DFT results

compound & system & functional & remark & result \\
\hline
reaction Al(N(CH3)2)Br2* → Al(N(CH3)2)Br* + Br* on Al-terminated D023-ZrAl3(110) & - & harmonic transition-state theory on rev-vdW-DF2 & this method missed its lab check on barriers & log10 of the forward rate constant in s⁻¹ (200 °C) 11.8; log10 of the forward rate constant in s⁻¹ (300 °C) 12.0; log10 of the forward rate constant in s⁻¹ (400 °C) 12.1; log10 of the backward rate constant in s⁻¹ (300 °C, per site at unit coverages) 10.7; log10 of the reaction probability per collision from the gas (300 °C) 0.0 \\
Si$_{2}$Cl$_{6}$* → SiCl$_{2}$SiCl$_{3}$* + Cl* on F-precovered, Si-terminated tetragonal MoSi$_{2}$(112) (12.1 F/nm²) & supercell area of 1.24 nm² & harmonic transition-state theory on rev-vdW-DF2 & this method missed its lab check on clean surfaces' barriers; the surface itself rearranges; the layer rearranges into a higher form than its reference, and a lower one may exist; may include a further rebuilding of the surface; may be too fast, as any rise to the separated fragments isn't counted & log10 of the forward rate constant in s⁻¹ (200 °C) -38.1; log10 of the forward rate constant in s⁻¹ (300 °C) -29.4; log10 of the forward rate constant in s⁻¹ (400 °C) -23.4; log10 of the reaction probability per collision from the gas (300 °C, if the layer doesn't block it) -42.0 \\